{"compound": "L12 AuCu3", "space_group": "#221", "system": "substitutional W on the Cu site, substituted fraction x = 1/24", "method": "r²SCAN+SOC", "substitutional energy [eV]": 2.40}
{"compound": "Fe3Pt2", "space_group": "#139", "system": "(101) face, 7.9-Å-thick slab", "method": "TM", "remark": "doubtful: it includes the strain energy of another functional's geometry", "surface energy σ [J/m^2]": 2.70}
{"compound": "Fe13Ga2In", "space_group": "#38", "method": "DFT (r2SCAN)", "avg. distance from In to its 14 NNs [angstrom]": 2.747}
{"compound": "Ni2PtZn3Zr3", "space_group": "#157", "system": "neutral Zr-on-Ni antisite, calculated in a cell of 27 atoms", "method": "hybrid DFT (HSE06)", "density of states N(E) averaged over approximately E_F ± 0.4 eV [states/eV per atom]": 0.518}
{"compound": "GaNbO5Sr", "space_group": "#15", "method": "DFT (PBEsol)", "optical absorption threshold at 10 per micron [eV]": 3.812, "optical reflectance for 589 nm light [%]": 15.58, "RI at 589 nm": 2.304, "absorption index k at 589 nm": 0.000, "RI at 193 nm": 1.685, "absorption index k at 193 nm": 0.904}
{"compound": "C6NbSi3Ti2", "space_group": "#156", "system": "neutral Nb vacancy, pure-element reservoirs, 48-atom supercell", "method": "DFT (PBEsol)", "formation energy E_f [eV]": 4.19}
{"compound": "Cu6Ni5Rh", "space_group": "#10", "system": "(001) face, 6.1-Å-thick slab", "method": "PBEsol+DMFT", "theoretical bandgap energy [eV]": 0.00}
{"compound": "FeNi2Pt", "space_group": "#119", "method": "DFT (PBEsol)", "net magnetic moment μ [μB/atom]": 1.10}
{"compound": "Cu3NiO6", "space_group": "#65", "system": "substitutional N on the O site (4-fold site), substituted fraction x = 1/18", "method": "DFT (r2SCAN)", "remark": "doubtful: the cell's symmetry or starting geometry may have kept it from a lower structure", "substitutional energy [eV]": 3.42}
{"compound": "CaAsSe3", "space_group": "P1", "system": "C substituting for As (site 1 of 2), 1 in 6", "method": "hybrid DFT (HSE06)", "theoretical E_gap (HOMO-LUMO) [eV]": 0.783, "net magnetic moment of the simulation cell (spin only) [μB]": 1, "largest single-site spin moment (m_max) [μB]": 0.260}
{"compound": "Sc5Bi", "space_group": "Cmmm", "system": "(100) surface, 8.9 Å film", "method": "DFT (r2SCAN)", "density of states N(E) averaged over approximately E_F ± 0.2 eV [states/eV per atom]": 1.626}
{"compound": "La2LiO6Ta", "space_group": "#148", "system": "(11-20) face, 11.3-Å-thick slab", "method": "DFT (PBEsol)", "remark": "doubtful: the cells may differ in a second way, such as a distortion that only some of them made, so their differences needn't come from the stated change", "avg. NN distance r_NN [angstrom]": 2.011, "slab thickness between the outermost nuclei [angstrom]": 11.33, "minimum distance between any two atoms [angstrom]": 1.804}
{"compound": "Nb3Te2", "space_group": "I4/mmm", "system": "sheet, 1 layer", "method": "r²SCAN+D3(BJ)", "cleavage energy E_cl [J/m^2]": 0.60}
{"compound": "AgAl2Co", "space_group": "#225", "system": "(110) face, 4.2-Å-thick slab", "method": "WC", "density of states N(E) averaged over approximately E_F ± 0.2 eV [states/eV per atom]": 0.806}
{"compound": "InSiTe3", "system": "substitutional Al on the Si site in a sheet, substituted fraction x = 1/6", "method": "DFT (PBEsol)", "remark": "doubtful", "workfunction [eV]": 5.30}
{"compound": "1T-hafnium ditelluride", "system": "nanosheet, 3 layers thick", "method": "r²SCAN+D3(BJ)", "avg. NN distance r_NN [angstrom]": 2.879, "thickness between the outermost atoms [angstrom]": 17.03, "mean interlayer spacing ⟨d⟩ [angstrom]": 6.773}
{"compound": "InTi5", "space_group": "#38", "system": "(010) face, 4.4-Å-thick slab", "method": "hybrid DFT (HSE06)", "density of states N(E) averaged over approximately E_F ± 0.2 eV [states/eV per atom]": 0.696}
{"compound": "Nb2W5", "space_group": "#166", "system": "(0001) face, 6.4-Å-thick slab", "method": "PBEsol+DMFT", "theoretical bandgap energy [eV]": 0.00}
{"compound": "NbTaTe8Zr2", "space_group": "#164", "system": "neutral Te vacancy (site 3 of 4), calculated in a cell of 36 atoms", "method": "r²SCAN+D3(BJ)", "avg. 1NN radial relaxation around the defect (+ outward, − inward) [angstrom]": 0.273}
{"compound": "MgCu4Zn3", "space_group": "P4/mmm", "system": "neutral Cu vacancy, 32-atom cell", "method": "BEEF-vdW", "density of states N(E) averaged over approximately E_F ± 0.4 eV [states/eV per atom]": 0.260}
{"compound": "strontium polonide", "space_group": "#225", "method": "DFT (r2SCAN)", "Voigt–Reuss–Hill shear modulus [GPa]": 19.69, "VRH Young's modulus [GPa]": 48.75, "elastic constant C11 [GPa]": 73.41, "elastic constant C12 [GPa]": 9.83, "elastic constant C44 [GPa]": 14.14, "Hill-averaged Poisson ratio": 0.238}
{"compound": "AsP5Y6", "space_group": "#12", "system": "neutral P vacancy (site 1 of 3), calculated in a cell of 36 atoms", "method": "r²SCAN+D3(BJ)-ATM", "density of states N(E) averaged over approximately E_F ± 0.4 eV [states/eV per atom]": 0.181}
{"compound": "Mg3LaY2Ir3", "space_group": "Amm2", "system": "(010) surface, 18.8 Å film", "method": "DFT (r2SCAN)", "avg. NN distance r_NN [angstrom]": 2.777, "slab thickness between the outermost nuclei [angstrom]": 17.51, "minimum distance between any two atoms [angstrom]": 2.656}
{"compound": "Al3Co2Ni", "space_group": "#65", "method": "DFT (r2SCAN)", "volume per atom [Å³/atom]": 11.6}